DFT results

We ran GGA-PBE on HfZrW4 (F-43m) and found that its a-axis lattice constant is 7.638 angstrom. When a substitutional Ga impurity at the Hg site (GaHg) in MgHgS2 (R3m, rhombohedral) (+1.5% (0001) biaxial strain ({111} of the parent cubic lattice), 1 out of 7 replaced) is calculated with GGA-PBEsol, the a-axis lattice constant is 4.158 angstrom, the lattice parameter c is 19.35 angstrom, the ⟨d⟩ from the doped site to its 4 NNs is 2.314 angstrom and the volumetric strain based on volume per atom is -0.789 %. When N substituting for O (site 6 of 8) in Hf2ZrTiO8 (Pmm2) (6.25% N) is calculated with GGA-PBE, the a-axis lattice constant is 3.961 angstrom, the cell length b is 4.002 angstrom, the lattice parameter c is 10.42 angstrom, the ⟨d⟩ from the doped site to its 3 NNs is 2.141 angstrom and the volumetric strain based on volume per atom is 0.872 %. We ran GGA-PBE on a (010) film of Ni2GeSi (about 12 Å thick (on the ordered crystal's own axes)) and found that its a-axis lattice constant is 3.453 angstrom, its cell length b is 5.247 angstrom, its ⟨dNN⟩ is 2.305 angstrom and its thickness excluding van der Waals radii is 9.990 angstrom. We ran r²SCAN on Ga2InP3 (P3m1, trigonal) and found that its a-axis lattice constant is 3.957 angstrom and its lattice parameter c is 9.731 angstrom. When an ultrathin sheet of WSe2 is calculated with GGA-PBEsol, the a-axis lattice constant is 3.272 angstrom and the thickness excluding van der Waals radii is 3.351 angstrom. We ran GGA-PBEsol on Mg3ZnO4 (R-3m, rhombohedral) and found that its a-axis lattice constant is 2.992 angstrom, its lattice parameter c is 29.22 angstrom, its mass density is 4.449 g/cm3, its ⟨dNN⟩ is 2.106 angstrom and its shortest interatomic distance is 2.095 angstrom. We ran r²SCAN on a substitutional Al impurity at the Si site (AlSi) (next to 4 Si) in Si3C (P-4m2, tetragonal) (4.17% Al doping) and found that its a-axis lattice constant is 3.395 angstrom, its lattice parameter c is 5.090 angstrom, its ⟨d⟩ from the doped site to its 4 NNs is 2.355 angstrom and its volumetric strain based on volume per atom is -0.123 %. When an ultrathin sheet of Ge4H is calculated with GGA-PBE, the a-axis lattice constant is 4.061 angstrom and the thickness excluding van der Waals radii is 13.90 angstrom. We ran GGA-PBEsol on a substitutional Mg impurity at the Al site (MgAl) in InAlPSb (P3m1, trigonal) (1 out of 9) and found that its a-axis lattice constant is 4.241 angstrom, its lattice parameter c is 7.025 angstrom, its ⟨d⟩ from the doped site to its 4 NNs is 2.672 angstrom and its volumetric strain based on volume per atom is 0.486 %. When CaZn2P2 (P-3m1, trigonal) is calculated with GGA-PBEsol, the a-axis lattice constant is 3.986 angstrom and the lattice parameter c is 6.735 angstrom. In the lab, it shows a = 4.038, c = 6.836 Å (CaAl2Si2 type, X-ray diffraction). We ran GGA-PBEsol on Co (Fd-3m, cubic) and found that its a-axis lattice constant is 6.404 angstrom.